tetragonal CaMg$_4$In$_2$ [P4$_2$/mnm] / r2SCAN / Mg–In nearest-neighbor distance: 2.92 Å / Ca–In nearest-neighbor distance: 3.48 Å
monoclinic Na$_2$TcF$_7$ [C2/c] / r2SCAN / Tc–F nearest-neighbor distance: 1.92 Å / Na–F nearest-neighbor distance: 2.32 Å
ZrFeP [P-62m] / r2SCAN / Fe–P nearest-neighbor distance: 2.40 Å / Zr–P nearest-neighbor distance: 2.64 Å
low clinoferrosilite (FeSiO$_3$) / r2SCAN+U / Si–O nearest-neighbor distance: 1.60 Å / Fe–O nearest-neighbor distance: 1.99 Å
hexagonal LaFe$_2$Al$_3$ [P6/mmm] / r2SCAN / Fe–Al nearest-neighbor distance: 2.58 Å / La–Fe nearest-neighbor distance: 3.19 Å
ZrCoGa5 [P4/mmm] / r2SCAN / Co–Ga nearest-neighbor distance: 2.42 Å / nearest-neighbour Ga–Ga distance: 2.56 Å / Zr–Ga nearest-neighbor distance: 2.88 Å
rhombohedral Cd$_2$Pd$_3$O$_8$ [R$\bar{3}$m] / r2SCAN / Pd–O nearest-neighbor distance: 2.01 Å / Cd–O nearest-neighbor distance: 2.23 Å
triclinic C$_{14}$H$_{14}$Mn$_2$N$_2$O$_{16}$P$_2$ [P$\bar{1}$] / r2SCAN+rVV10 / H–O nearest-neighbor distance: 1.00 Å / N–H nearest-neighbor distance: 1.07 Å / H–C nearest-neighbor distance: 1.08 Å / C–O nearest-neighbor distance: 1.24 Å / nearest-neighbour C–C distance: 1.38 Å / P–O nearest-neighbor distance: 1.52 Å
monoclinic Sr$_6$TeSe$_5$ [C2/m] / r2SCAN+rVV10 / Sr–Se nearest-neighbor distance: 3.07 Å / Sr–Te nearest-neighbor distance: 3.24 Å
orthorhombic Eu$_3$TaAs$_3$O [Pnma] / r2SCAN+rVV10 / Ta–O nearest-neighbor distance: 1.89 Å / Ta–As nearest-neighbor distance: 2.43 Å / Eu–O nearest-neighbor distance: 2.44 Å
Mo2EuTlO8 [Pbcn] / r2SCAN / Mo–O nearest-neighbor distance: 1.73 Å / Eu–O nearest-neighbor distance: 2.34 Å / Tl–O nearest-neighbor distance: 2.78 Å
LiCu3ZrS4 [P-43m] / r2SCAN / Zr–S nearest-neighbor distance: 2.39 Å / Cu–S nearest-neighbor distance: 2.41 Å / Li–S nearest-neighbor distance: 2.45 Å
NbRh2Pt6 [C2/m] / r2SCAN / Nb–Pt nearest-neighbor distance: 2.72 Å / Nb–Rh nearest-neighbor distance: 2.72 Å / nearest-neighbour Pt–Pt distance: 2.73 Å
orthorhombic ScMg$_2$Ir$_2$ [Cmmm] / r2SCAN / Mg–Ir nearest-neighbor distance: 2.67 Å / Sc–Ir nearest-neighbor distance: 2.76 Å
monoclinic CsSnAs [C2/m] / r2SCAN+rVV10 / Sn–As nearest-neighbor distance: 2.68 Å / Cs–As nearest-neighbor distance: 3.70 Å
orthorhombic Y$_3$CBi [Cmcm] / r2SCAN / Y–C nearest-neighbor distance: 2.51 Å / Y–Bi nearest-neighbor distance: 3.24 Å
tetragonal La$_2$Ir$_4$GeSb$_3$ [P$\bar{4}$m2] / r2SCAN / Ir–Ge nearest-neighbor distance: 2.56 Å / Ir–Sb nearest-neighbor distance: 2.56 Å / La–Ge nearest-neighbor distance: 3.39 Å
trigonal PaV(PO$_4$)$_2$ [P$\bar{3}$m1] / r2SCAN+U / P–O nearest-neighbor distance: 1.53 Å / V–O nearest-neighbor distance: 2.10 Å / Pa–O nearest-neighbor distance: 2.42 Å
La2Fe3CoSi4 [P-4m2] / r2SCAN / Co–Si nearest-neighbor distance: 2.33 Å / Fe–Si nearest-neighbor distance: 2.33 Å / La–Si nearest-neighbor distance: 3.18 Å
monoclinic BaPdSi$_4$ [C2/m] / r2SCAN / nearest-neighbour Si–Si distance: 2.41 Å / Pd–Si nearest-neighbor distance: 2.45 Å / Ba–Si nearest-neighbor distance: 3.20 Å
Fe4Ni2GeSi [P-4m2] / r2SCAN / nearest-neighbour Fe–Fe distance: 2.44 Å / Fe–Ni nearest-neighbor distance: 2.44 Å / Ni–Si nearest-neighbor distance: 2.44 Å / Fe–Ge nearest-neighbor distance: 2.47 Å
tetragonal Hf$_2$IrZn [P4/mmm] / r2SCAN / Hf–Ir nearest-neighbor distance: 2.82 Å / Hf–Zn nearest-neighbor distance: 2.85 Å
orthorhombic Mg$_8$AgAl$_2$ [Immm] / r2SCAN / Mg–Ag nearest-neighbor distance: 2.74 Å / Mg–Al nearest-neighbor distance: 2.91 Å / nearest-neighbour Mg–Mg distance: 3.00 Å
Sn3Te2S [Immm] / r2SCAN+rVV10 / Sn–S nearest-neighbor distance: 2.91 Å / Sn–Te nearest-neighbor distance: 3.11 Å